Ag4CdGe2S7 in Cc | DFT (r2SCAN) (remark: signs depend on the cell's orientation) | clamped-ion electro-optic coefficient r13 -1.80 pm/V | clamped-ion electro-optic coefficient r21 1.37 pm/V | clamped-ion electro-optic coefficient r51 -1.74 pm/V | clamped-ion electro-optic coefficient r33 1.73 pm/V | clamped-ion electro-optic coefficient r62 1.29 pm/V | clamped-ion electro-optic coefficient r11 -2.83 pm/V
Ga3AlP4 in I-42m | DFT (r2SCAN) (remark: signs depend on the cell's orientation) | clamped-ion electro-optic coefficient r63 1.76 pm/V | clamped-ion electro-optic coefficient r41 1.76 pm/V
Cu2MoS4 in P-42m | r2SCAN and r2SCAN+rVV10 (remark: signs depend on the cell's orientation) | clamped-ion electro-optic coefficient r41 -1.31 pm/V | clamped-ion electro-optic coefficient r63 -0.85 pm/V
rhombohedral CsGeCl3 | r2SCAN and r2SCAN+rVV10 (remark: signs depend on the cell's orientation) | clamped-ion electro-optic coefficient r51 -1.06 pm/V | clamped-ion electro-optic coefficient r33 -3.50 pm/V | clamped-ion electro-optic coefficient r22 -0.29 pm/V | clamped-ion electro-optic coefficient r13 -1.00 pm/V
YAgSe2 in P212121 | DFT (r2SCAN) (remark: signs depend on the cell's orientation) | clamped-ion electro-optic coefficient r63 0.05 pm/V | clamped-ion electro-optic coefficient r41 0.05 pm/V | clamped-ion electro-optic coefficient r52 0.05 pm/V
Mg2InSbO6 in R3 | DFT (r2SCAN) (remark: signs depend on the cell's orientation) | clamped-ion electro-optic coefficient r13 0.12 pm/V | clamped-ion electro-optic coefficient r22 -0.42 pm/V | clamped-ion electro-optic coefficient r11 -0.31 pm/V | clamped-ion electro-optic coefficient r41 0.00 pm/V | clamped-ion electro-optic coefficient r51 0.12 pm/V | clamped-ion electro-optic coefficient r33 1.06 pm/V
SrCaLaBiO6 in Pc | DFT (r2SCAN) (remark: signs depend on the cell's orientation) | clamped-ion electro-optic coefficient r13 0.33 pm/V | clamped-ion electro-optic coefficient r23 -0.47 pm/V | clamped-ion electro-optic coefficient r11 0.27 pm/V | clamped-ion electro-optic coefficient r31 -0.10 pm/V | clamped-ion electro-optic coefficient r42 -0.48 pm/V | clamped-ion electro-optic coefficient r51 0.35 pm/V
Y2Ti2O7 in Cmc21 | DFT (r2SCAN) (remark: signs depend on the cell's orientation) | clamped-ion electro-optic coefficient r33 -1.27 pm/V | clamped-ion electro-optic coefficient r51 -1.24 pm/V | clamped-ion electro-optic coefficient r13 -1.19 pm/V | clamped-ion electro-optic coefficient r42 0.30 pm/V | clamped-ion electro-optic coefficient r23 0.30 pm/V
Ca4Bi6O13 in Amm2 | DFT (r2SCAN) (remark: signs depend on the cell's orientation) | clamped-ion electro-optic coefficient r51 0.13 pm/V | clamped-ion electro-optic coefficient r23 -0.77 pm/V | clamped-ion electro-optic coefficient r33 -0.31 pm/V | clamped-ion electro-optic coefficient r42 -0.76 pm/V | clamped-ion electro-optic coefficient r13 0.11 pm/V
GaSbO4 in I41md | DFT (r2SCAN) (remark: signs depend on the cell's orientation) | clamped-ion electro-optic coefficient r33 0.05 pm/V | clamped-ion electro-optic coefficient r13 0.03 pm/V | clamped-ion electro-optic coefficient r51 0.02 pm/V
Rb6HgSe4 in P63mc | r2SCAN and r2SCAN+rVV10 (remark: signs depend on the cell's orientation) | clamped-ion electro-optic coefficient r33 -1.36 pm/V | clamped-ion electro-optic coefficient r13 0.25 pm/V | clamped-ion electro-optic coefficient r51 0.24 pm/V
Sr2MgAsP in Cmc21 | r2SCAN and r2SCAN+rVV10 (remark: signs depend on the cell's orientation) | clamped-ion electro-optic coefficient r33 -0.08 pm/V | clamped-ion electro-optic coefficient r23 0.36 pm/V | clamped-ion electro-optic coefficient r42 0.34 pm/V | clamped-ion electro-optic coefficient r13 0.08 pm/V | clamped-ion electro-optic coefficient r51 0.08 pm/V